Within LAK on r2SCAN geometries, an In atom (bonded to 4 O and 1 H; to 5 O without the defect; 2.09 Å from the defect) at interstitial H (charge -1; as H on metal; nearest metals In at 1.9 Å, In at 2.1 Å, Ga at 3.1 Å, Ga at 3.1 Å and Zn at 3.4 Å) in low-density amorphous InGaZnO₄ (5.24 g/cm³) (remark: such values missed their lab check, which had only other elements; a learned potential made the glass; usually not the lowest form at this charge) is found to have a ¹¹⁵In quadrupolar coupling constant C_Q of -223 MHz.
Within r2SCAN, an O atom (bonded to 2 In and 1 Ga at 1.92 to 2.14 Å) in a-In–Ga–Zn–O with cation ratio In:Ga:Zn = 4:2:3 (no defects, quench #2) (remark: such values missed their lab check; a learned potential made the glass) is found to have an oxygen-17 quadrupolar coupling C_Q of 6.43 MHz and a quadrupolar asymmetry parameter η_Q of 0.55.
C₂H₂ on B/Rh(111) at an B precoverage of 23.8 atoms/nm² (lateral cell area: 1.01 nm²) was studied in rev-vdW-DF2 (remark: this method missed its lab check on clean surfaces; the surface itself rearranges; the layer rearranges into a lower form than its reference; the layer has a lower arrangement that the search missed), where its chemisorption or physisorption energy (negative if bound) equals -3.47 eV and its change in adsorbate binding energy from the clean surface (positive = weakened, negative = strengthened) equals -0.61 eV.
the second transition state in the aqueous cleavage of the Si-Si bond of Si(OSiH3)2(SiH3)-SiH3 (a cluster model of silicon under its native oxide) by OH⁻ (3 further explicit waters, etchant at 1 mol/L, associative path; at this point: Si-Si breaks) was studied in B3LYP-D4/C-PCM, where its silicon–silicon separation along the bond to the leaving group equals 3.008 Å and its imaginary frequency magnitude equals 73 cm-1.
an M-phase (P21/c) HfO₂ (-111) film with 6 layers of metal ions and vacuum on both sides (bare, doped with 1 Al for Hf and 1 interstitial H per 44 Å² cell, dopants in the outermost cation layer) was studied in LDA on r2SCAN+rVV10 geometries (remark: the same calculation in r2SCAN+rVV10 missed its lab check), where its solute segregation energy E_segr from the film's mid-thickness (negative for favourable segregation) equals -1.226 eV per Al.
Within r2SCAN+rVV10//rev-vdW-DF2, COH/RhAl(110) with mixed Al/Rh termination (remark: the same calculation in rev-vdW-DF2 missed its lab check) is found to have a reaction energy to form it from the gases CH₄, H₂O and H₂ of 2.03 eV.
AuGeSc (No. 186) (after r2SCAN structural relaxation) was studied in r2SCAN+SOC + Boltzmann transport with a constant mean free path (remark: the same calculation in r2SCAN missed its lab check; its Fermi surface is small, so slight doping could change this greatly), where its single-band carrier concentration at 295 K from the absolute value of the mean R_H equals 0.172 ×10²² cm⁻³ and its Hall mobility per nm of mean free path at 295 K equals 2.31 cm²/Vs.
Within transition-state theory on rev-vdW-DF2//r2SCAN+rVV10, the reaction GeH3SiH3(g) → GeH3* + SiH3* (dissociative adsorption; the two halves go to opposite ends of two neighbouring dimers) at whichever two nearby dimer atoms give the lowest path (bare Si and bare Si) on clean Si(001) 2×1 (lateral cell area of 2.36 nm²) (remark: r2SCAN+rVV10 missed its lab check on barriers; other bonds change too) is found to have a log10 of the reaction rate per free site in s⁻¹ from the gas at 1 Torr and 400 °C of 3.1, a log10 of the reaction rate per free site in s⁻¹ from the gas at 1 Torr and 600 °C of 2.9, a log10 of the reaction rate per free site in s⁻¹ from the gas at 1 Torr and 800 °C of 2.7, a log10 of the reaction rate per free site in s⁻¹ from the gas at 1 Torr and 1000 °C of 2.7, a log10 of the rate coefficient in s⁻¹ for crossing the barrier out of the adsorbed state at 400 °C of 9.6 and a log10 of the rate coefficient in s⁻¹ for crossing the barrier out of the adsorbed state at 600 °C of 10.3.
Within scalar-relativistic r2SCAN, a free pair of neutral vanadium and barium atoms (lowest electronic state found, relative to the separated-atom limit) (remark: not checked against measurements) is found to have a potential energy of interaction with the atoms 0.3 Å apart of 8043.7 eV, a potential energy of interaction with the atoms 0.35 Å apart of 5438.4 eV, a potential energy of interaction with the atoms 0.4 Å apart of 3837.5 eV, a potential energy of interaction with the atoms 0.45 Å apart of 2774.8 eV, a potential energy of interaction with the atoms 0.5 Å apart of 2007.5 eV and a potential energy of interaction with the atoms 0.6 Å apart of 1086.1 eV.
a free pair of neutral tin and cesium atoms (lowest-energy state found, zero impact parameter, as a function of c.m. collision energy) was studied in scalar-relativistic CCSD(T) (remark: not checked against measurements), where its distance of closest approach r_0 at E = 1 eV equals 2.547 Å, its distance of closest approach r_0 at E = 3 eV equals 2.299 Å, its distance of closest approach r_0 at E = 10 eV equals 1.968 Å, its distance of closest approach r_0 at E = 30 eV equals 1.648 Å, its distance of closest approach r_0 at E = 100 eV equals 1.298 Å and its distance of closest approach r_0 at E = 300 eV equals 1.017 Å.
Within PBE0-D3(BJ)//ωB97X-D3(BJ), gaseous SiF3(OEt) (name: ethoxytrifluorosilane) (remark: not checked against measurements; the ion is at best metastable; a dipole-bound anion wouldn't show in this basis) is found to have an EA_adiab of -0.62 eV.
the reaction Ti(CH3)2Cp2* → Ti(CH3)Cp2* + CH3* on Al-terminated Al3Ti(110) was studied in rev-vdW-DF2 (remark: this method puts whole depositions too far uphill), where its reaction energy with each species adsorbed separately equals -0.39 eV.
the dissociative (e,2e) reaction of gas-phase CFClI₂ leading to neutral CClI₂ and the F⁺ ion was studied in r2SCAN-D4//ωB97X-D3(BJ), where its minimum energy thermochemically required for the reaction at 0 K equals 21.72 eV.
the polar Pca2₁ phase of Hf₀.₅Zr₀.₅O₂ with 3.12 cat.% Mg and compensating vacancies on 1.56% of O sites (-3% biaxially strained (111) film, disorder represented by a single Zr₁₆Hf₁₅MgO₆₃ SQS, concerted polarization flip, polar and spacer layers exchanging roles) was studied in HSE06 on r2SCAN+rVV10 geometries, where its computed bandgap energy (at the transition state) equals 5.37 eV.
Within HSE06, O-vacancy defect near the interface between SiO₂ and Si(110) (a-SiO₂ side, 3.4 Å from interface 2, site with 2 Si nearest neighbors) (remark: one site in one model) is found to have a total spin magnetic moment (q = 0) of 0.00 μB and a d(Si–Si), shortest across the vacancy in the 0 charge state of 2.41 Å.
Within B2GP-PLYP-D3(BJ)//ωB97X-D3(BJ), the reaction TaFCl(g) + e⁻ → TaCl⁺(g) + F(g) + 2e⁻ (remark: not checked against measurements; a ground state's spin is unsure) is found to have a minimum energy thermochemically required for the reaction at 0 K of 14.09 eV.
Mg and Sn co-doped wurtzite AlN (25% and 25% of cation sites, respectively) (σ = 0, single SQS configuration, Al₂₄Mg₁₂Sn₁₂N₄₈) was studied in PBEsol, where its piezoelectrically stiffened longitudinal sound velocity along the c axis equals 8.09 km/s.
the exchange reaction SiHCl₃(g) + SiH₂Cl₂(g) → SiCl₄(g) + SiH₃Cl(g) was studied in ωB97X-D3(BJ), where its ΔS‡ (298 K, 1 bar, singlet path, vs. separated reactants) equals -163.8 J/(mol K) and its ZPE contribution to ΔH‡ relative to the separated reactants on the singlet surface equals 1.8 kJ/mol.
Within a collision-limit estimate on PBE0-D3(BJ), the gas-phase reaction SiH3I → SiH3 + I (remark: not checked against measurements) is found to have a maximum possible log10 k∞ at 200 °C, k∞ in s⁻¹ of -16.7, a maximum possible log10 k∞ at 300 °C, k∞ in s⁻¹ of -10.9 and a maximum possible log10 k∞ at 400 °C, k∞ in s⁻¹ of -6.9.
SiHOCH3 adsorbed on Si-terminated NbSi2(10-12) was studied in rev-vdW-DF2 (remark: the surface itself rearranges), where its d_min(Si_ads-Si_surf) equals 2.50 Å, its minimum bond length from adsorbed-species silicon to surface niobium equals 2.56 Å, its minimum bond length from adsorbed-species hydrogen to surface niobium equals 1.97 Å, its intramolecular C–H bond length of the adsorbed species equals 1.10 Å, its intramolecular C–O bond length of the adsorbed species equals 1.43 Å and its intramolecular O–Si bond length of the adsorbed species equals 1.64 Å.
Within B2GP-PLYP-D3(BJ)//ωB97X-D3(BJ), the gas-phase dissociation Ni(CO)2(NCMe) → Ni(CO)(NCMe) + CO (NCMe: acetonitrile) (remark: not checked against measurements) is found to have a bond dissociation energy at 0 K of 1.49 eV.
Within HSE06+rVV10 on r2SCAN+rVV10 geometries, lone Zr atom on a substrate-free pristine 1T-PtS₂ single layer (remark: not checked against measurements) is found to have an activation energy for penetration of the sheet from its lowest-energy site of 2.92 eV.
NiAl (CsCl structure) Σ3 (112)[1-10] STGB containing Zn substituted for Al (number of solute atoms per unit GB area = 4.98 nm⁻²) was studied in LAK + Landauer transport (remark: the same calculation in r2SCAN missed its lab check on pure metals' clean boundaries; may not be converged), where its added area-specific resistance vs. the undoped boundary equals 0.052 fΩ m², its resistance–area product (RA) equals 0.358 fΩ m², its average reflection probability R equals 27.3 % and its Landauer conductance divided by cross-sectional area equals 0.7611 ×10¹⁵ S/m².
Mn substitution for Si at the (110) TB in MnP-type NiSi (solute concentration at the boundary of 1 atom/0.68 nm²) was studied in PBEsol (remark: not checked against measurements; the fracture surfaces are metastable), where its change in ideal work of separation per segregant atom, Rice-Wang thermodynamic model, segregant remaining at its as-fractured site (negative if embrittling) equals 0.31 eV.
Within RPBE//rev-vdW-DF2, Ni₃N (trinickel nitride) (No. 182) (remark: not checked against measurements) is found to have a formation energy from the elements of 0.13 eV per atom.
Within HSE06, an O vacancy near the interface of HfO2/SiO2 on Si(001) (0.5 Å into the amorphous SiO2 from interface 2, the first interface of SiO2 with HfO2, at a site bonded to 2 Hf + 1 Si) (remark: one site in one model; a metastable level; a nearby site is lower; a lower state of another sort isn't counted; this method missed its lab check; includes rebonding) is found to have a vertical charge transition level above the Si VBM (charge +1 → 0) of 1.51 eV, a relaxation energy after the vertical transition from charge +1 to 0 of 1.31 eV and a mass-weighted distortion ΔQ (+1/0) of 7.8 amu^½ Å.
PtSSb (No. 198) (after r2SCAN structural relaxation) was studied in r2SCAN+SOC + Boltzmann transport with a constant mean free path (remark: not checked against measurements), where its Δρ_⊥/ρ_0 (orbital, averaged over three axes, Bλ = 100 T·nm) equals 2.3 %, its Δρ_⊥/ρ_0 (orbital, averaged over three axes, Bλ = 1000 T·nm) equals 63 %, its longitudinal orbital MR (three-axis average, field × mean free path = 100 T nm) equals 0.67 % and its longitudinal orbital MR (three-axis average, field × mean free path = 1000 T nm) equals 12 %.
Within r2SCAN+rVV10, vacancy-compensated Dy-doped Hf₀.₅Zr₀.₅O₂ in the antipolar Pbca structure, 18.8% Dy on cation sites, 4.69% V_O on O sites (σ = 0, single SQS configuration, Hf₁₃Zr₁₃Dy₆O₆₁) (remark: the antipolar phase is strongly distorted; a more distorted form of the stress-free antipolar phase is lower) is found to have an effective CN of Dy of 6.6, an average length of bonds to Dy of 2.302 Å, an effective CN of Hf of 6.5, an average length of bonds to Hf of 2.128 Å, an effective CN of Zr of 6.6 and an average length of bonds to Zr of 2.142 Å.
Within PBEsol, rutile TiO2 with 1 N for O and 1 interstitial H in 8 formula units (lowest arrangement found, stress-free, space group Cm, the ideal rutile cell's axes a ≤ b) (remark: the same calculation in r2SCAN+rVV10 missed its lab check; the cell is polar, so this may be a frozen ferroelectric's response; its symmetry isn't settled; undoped rutile TiO2 comes out much too soft) is found to have an ω_soft (E ∥ a) of 75 cm-1, a soft-mode frequency ω_s in the b direction of 105 cm-1, a soft-mode frequency along the c axis of 8 cm-1, a relative contribution of the soft mode to the lattice dielectric constant along a of 0.10, a soft-mode dielectric strength normalised to the sum over all polar phonons (E ∥ b) of 0.16 and a fractional soft-mode contribution to ε_ion along c of 0.58.
the gas-phase dissociation TaCl(NMe2) → Ta(NMe2) + Cl was studied in PBE0-D3(BJ)//ωB97X-D3(BJ) (remark: not checked against measurements; a ground state's spin is unsure), where its bond dissociation energy at 0 K equals 5.06 eV.
Within HISS, antisite nitrogen on the aluminum sublattice (N_Al) in wurtzite aluminium nitride (net spin moment: 1 μB for charge +1, 0 μB for charge 0) (remark: such barriers missed their lab check, and real ones can be far lower) is found to have a Marcus-theory energy barrier to hole capture, initial charge 0 of 0.34 eV.
Within rev-vdW-DF2, the band of the Hf-O stretch of OH bonded to Hf (one mode per cell) at the reacting site after the step O-H* + HfI4 → O-HfI3* + HI on hydroxylated (-111)-oriented monoclinic HfO₂ surface with 2.3 × 10¹⁴ terminal and 2.3 × 10¹⁴ bridging OH per cm² (A_cell = 1.3 nm²) (remark: not checked against measurements; the product may have lower forms) is found to have an infrared intensity per cell for polarization perpendicular to the surface of 16 km/mol.